Calculated properties

formula & case & theory & remark & result \\
\hline
a stack of α-In2Se3 (fourfold side down), α-In2Se3 (fourfold side up) and α-In2Se3 (fourfold side down) (bottom to top) in AbBcA CaBbC AbBcA stacking & sites lettered from the bottom, anions in capitals & optB86b-vdW & not checked against measurements & lattice constant a (taken from the isolated layer and kept fixed) 4.047 Å; binding energy per interface between layers 19.29 meV/Å²; out-of-plane potential difference (top minus bottom, in vacuum) -1176.9 mV; P_2D (out of plane, positive upward) -10.42 pC/m \\
parallel bilayer of HfSe2 sliding from AbC AbC to AbC BcA stacking & stacking listed bottom to top, anions in uppercase & DFT-LDA & not checked against measurements & lattice constant a (taken from the isolated layer and kept fixed) 3.674 Å \\